First-principles data

| Formula | Case | Theory | Remark | Dissociation energy at 0 K [eV] |
|---|---|---|---|---|
| removal of one neutral fluorine atom from gaseous AsFCl⁻ to leave AsCl⁻ | - | ωB97M-V//ωB97X-D3(BJ) | not checked against measurements | 4.54 |
| RuF6⁻(g) → RuF5(g) + F⁻(g) | - | ωB97M-V//ωB97X-D3(BJ) | not checked against measurements; far from the other functionals | 5.18 |
| gas-phase dissociation GeCpMe3⁻ (in loosely held pieces) → GeMe3⁻ + Cp | - | ωB97M-V//ωB97X-D3(BJ) | not checked against measurements; the ion is at best metastable | 1.01 |
| TaHCl⁻(g) → TaCl(g) + H⁻(g) | - | ωB97M-V//ωB97X-D3(BJ) | not checked against measurements; includes a large, rough spin-orbit shift; a ground state's spin is unsure | 3.48 |
| the gas-phase dissociation S2Cl2⁺ → SCl⁺ + SCl | parent molecule: disulfur dichloride | ωB97M-V//ωB97X-D3(BJ) | not checked against measurements | 2.86 |
| I loss from SiHFI⁺ to give SiHF⁺ in the gas phase | - | ωB97M-V//ωB97X-D3(BJ) | not checked against measurements | 3.48 |
| dissociation of gaseous SnHBr2⁺ into SnHBr and Br⁺ | - | ωB97M-V//ωB97X-D3(BJ) | not checked against measurements | 5.62 |
| the gas-phase dissociation In(NMe3)⁺ → In⁺ + NMe3 | - | ωB97M-V//ωB97X-D3(BJ) | not checked against measurements | 1.37 |
| gas-phase dissociation CHF=CH⁻ → CHFC + H⁻ | parent molecule: 2-fluorovinyl radical | ωB97M-V//ωB97X-D3(BJ) | not checked against measurements | 4.76 |
| the gas-phase dissociation RhCl(OH)⁻ → RhCl⁻ + OH | - | ωB97M-V//ωB97X-D3(BJ) | not checked against measurements; spin-contaminated | 4.02 |
| the gas-phase dissociation RuH(PF3)4⁻ → RuH(PF3)3⁻ + PF3 | - | ωB97M-V//ωB97X-D3(BJ) | not checked against measurements | 2.31 |
| gas-phase dissociation SiMe2(OSiMe3)2⁺ → (CH3)3SiOSi(CH3)2OSi(CH2)(CH3)2 + H⁺ | parent molecule: octamethyltrisiloxane | ωB97M-V//ωB97X-D3(BJ) | not checked against measurements | 8.84 |